Formula & Space group & Case & Method & Remark & Result \\
\hline
AgCuAl2 & R3m & (11-20) surface, 4.3 Å film & vdW-DF & - & work function φ 4.03 eV \\
calcite-type indium borate & - & Hg_{B} defect, on 1 of 8 sublattice sites & r²SCAN & - & energy of substitution 10.09 eV \\
SnSSe & P3m1 & isolated sheet, 3 ML & PBE+D3 & - & calculated Eg^dir 1.081 eV \\
Mo2W3 (001) & C2/m & 10.0-Å-thick slab & EAM (force field) & - & specific surface energy 2.55 J m-2 \\
MoWSe4 & Cm & isolated sheet, 2 ML & optB88-vdW & doubtful & VBM depth below vacuum 5.27 eV \\
AlGaSb2 (11-20) & P3m1 & 4.4-Å-thick slab & GGA-PBE & - & electron affinity χ 3.77 eV \\
Al2SeS & P-6m2 & I_{S} defect, on 1 of 18 sublattice sites & r2SCAN+rVV10 & - & total magnetization of the cell 1 μ_B; max. atomic spin moment ms 0.014 μ_B \\
PdCuSi2Ge2 & R3m & Sb substituting for Si (10-fold site), 1 in 8 & GGA-PBE & - & lattice constant a 4.286 Å; c lattice constant 19.79 Å; doped-site bond distance d_avg, averaged over the 10 nearest neighbours 2.891 Å; ΔV/V (per-atom volumes) 3.243 % \\
Ti2ZrHfN4 & I-4m2 & V_{Ti}[0] defect (site 2 of 2), 32-atom supercell, referenced to the pure elements & r²SCAN & - & formation enthalpy 2.43 eV \\
Sn8Cu5Au3 & P2/m & Ga_{Sn} defect (site 3 of 4), 6.25% Ga doping & GGA-PBEsol & - & density of states within about 0.4 eV of the Fermi energy 0.340 states/eV per atom \\
SnKO3 & P4mm & Pb_{Sn} defect, 12.5% Pb doping & PBE+D3 & doubtful & density of states within about 0.4 eV of the Fermi energy 0.764 states/eV per atom \\
TiZrSr2O6 & I4/m & Ni_{Ti} defect, on 1 of 4 sublattice sites & LDA+U & - & calculated largest gap near EF 1.328 eV; calculated ε(lowest unoccupied) − ε(highest occupied) 0.650 eV \\